Computed values

Crystal	System	Method	Remark	Initial-state ΔBE(Zn 1s) vs. the Zn mean in the defect-free film [eV]	Initial-state Zn 1s core-level binding energy shift relative to the same atom in the defect-free structure [eV]
amorphous InGaZnO4 quenched at 3 K/ps	Zn atom (bonded to 4 O; 3.74 Å from the defect) at an O vacancy (charge 0; the missing O was bonded to 1 In, 1 Ga and 2 Zn; nearest metals Ga at 1.6 Å, Zn at 1.9 Å, Zn at 2.5 Å, In at 2.5 Å and Ga at 3.5 Å)	r2SCAN	not checked against measurements; a learned potential made the glass; with the core hole its sign may differ	0.19	0.04